AM05 run on Zn6S3Se2Te (space group R3m) (remark: doubtful: it includes the strain energy of another functional's geometry) finished: energy of formation = -0.6 eV per atom
GGA-PBEsol run on Ti3Ru (space group Immm), +2% biaxial strain in the (001) plane, other dimensions held (remark: without LO-TO splitting) finished: top optical phonon = 264 cm⁻¹
GGA-PBEsol run on LiYAuAl (space group F-43m) finished: shear modulus (Hill average) = 45.47 GPa, Young's modulus (Hill average) = 116.5 GPa, elastic constant C11 = 132.6 GPa, elastic constant C12 = 66.24 GPa, elastic constant C44 = 56.17 GPa
MACE-MPA-0 (machine-learned potential) run on AgYAl (space group P6_3/mmc) (remark: without LO-TO splitting) finished: top optical phonon = 255 cm⁻¹
r2SCAN+D3(BJ)-ATM run on CsK2Rb2F5 (space group C2/m), -2% uniaxial strain along [001] finished: volume = 21 Å³ per atom
SCAN run on ScInN2 (space group R-3m) finished: mean electron mass = 0.46 electron masses
r2SCAN-L run on Ca2Ga3Al (space group Cm) finished: volume = 21 Å³ per atom
GGA-PBEsol run on Cd3Hg3Se2Te4 (space group C222) finished: shear modulus (Hill average) = 13.90 GPa, Young's modulus (Hill average) = 37.76 GPa, highest zone-centre vibration of the computed cell = 172.2 cm⁻¹, energy of mixing from Hg3SeTe2 and Cd3SeTe2 in the I-4m2 structure = 4.016 meV/atom, Poisson's ratio (Hill average) = 0.358, longitudinal speed of sound in a polycrystal = 3.023 km/s
r2SCAN+D3(BJ) run on AlAsSnSe (space group P3m1) finished: lowest optical phonon at the zone centre (negative if imaginary) = 55.11 cm⁻¹
HSE06+BSE run on tetragonal hafnium oxide finished: refractive index at 589 nm with excitons = 2.304 [measured: HfO2 (phase not stated): refractive index = 1.95 (infrared)]
r2SCAN+rVV10 run on AcCuSO6 (space group P312) finished: largest spin moment on one atom = 0.973 μB
r²SCAN run on NbCu2 (space group P6/mmm), on the lattice of NbAu2 finished: theoretical band gap = 0.0 eV